{"formula": "Ti8Ru5Ir", "sg": "P1", "xc": "r2SCAN", "excess enthalpy over a mechanical mixture of R-3 Ti4Ir3 and R-3 Ti4Ru3 [meV/atom]": -23.63}